Computed values

| Crystal | Case | Functional | Remark | Migration barrier in the easiest direction minus the bulk's [eV] | Migration barrier in the easiest direction minus the bulk's, plus the segregation energy [eV] |
|---|---|---|---|---|---|
| diffusion of the Si self-interstitial along the coincidence interface of Si-terminated CoSi2(111) with Ta-terminated WC-type TaN(0001) | matched at 7:12 surface cells, rotated by 10.9°, TaN strained by -2.2% and -2.2% | PBEsol | the same calculation in r2SCAN missed its lab check; an idealized interface; may depend on the cell's width; the defect's lowest form includes an antisite, and might come apart | -1.06 | -1.90 |
| diffusion of the Si self-interstitial along the Σ11 (113)[1-10] symmetric tilt grain boundary in fluorite CoSi2 | - | PBEsol | not checked against measurements; may depend on the cell's width; the defect's lowest form includes an antisite, and might come apart | -1.67 | -1.96 |
| diffusion of the Sc self-interstitial along the Σ11 (113)[1-10] symmetric tilt grain boundary in L12 Al3Sc | - | RPBE | not checked against measurements; a path might leave an antisite behind; may depend on the cell's width; the defect's lowest form includes an antisite, and might come apart | 0.64 | -1.25 |
| diffusion of the Al self-interstitial along the Σ3 (112)[1-10] symmetric tilt grain boundary in CsCl-type RuAl | - | PBEsol | not checked against measurements; the defect's lowest form includes an antisite, and might come apart; a path might leave an antisite behind | 0.10 | -1.21 |